DFT results

1. SiFI₂ on Si-terminated NiSi₂(111): r²SCAN+rVV10//rev-vdW-DF2 (remark: the same calculation in rev-vdW-DF2 missed its lab check) E<sub>form</sub> using HF, SiH<sub>4</sub>, HI and H<sub>2</sub> gases as references -3.80 eV
2. near-interfacial oxygen vacancy in the Si<sub>4</sub>O<sub>5</sub>N<sub>2</sub>/Si(001) system, depth 2.8 Å from interface 1 into amorphous Si<sub>4</sub>O<sub>5</sub>N<sub>2</sub>, site bonded to 2 Si, E<sub>F</sub> at VBM(Si), relative to gas-phase O<sub>2</sub> molecules: HISS (remark: one site in one model; includes a wider rearrangement of the stack; not converged with the cell's size; not checked against measurements) ΔE<sub>f</sub>, charge state 0 6.19 eV
3. N on O's site in amorphous In-Zn oxide (In:Zn = 1:3), at an O site originally bonded to Zn at 1.97 Å, Zn at 1.99 Å, Zn at 2.06 Å, In at 2.22 Å, Fermi level at the conduction band minimum, against ½N2 and ½O2: r2SCAN (remark: a learned potential made the glass; not checked against measurements, and a related check on crystals missed; one site in one model) ΔE<sub>f</sub> (charge +1) 5.18 eV, ΔE<sub>f</sub> (charge -1) 4.07 eV
4. V_O defect in the interface region of a-Al<sub>2</sub>O<sub>3</sub> on a-InGaZn<sub>4</sub>O<sub>7</sub>, 0.2 Å from interface 2 in a-InGaZn<sub>4</sub>O<sub>7</sub>, coordinated by 1 Al, 1 In and 1 Zn, E<sub>F</sub> at the a-InGaZn<sub>4</sub>O<sub>7</sub> VBM, chemical potential referenced to O<sub>2</sub> molecules: HISS (remark: one site in one model; a lower structure may be missing; not checked against measurements) ΔE<sub>f</sub>, charge state +2 -1.83 eV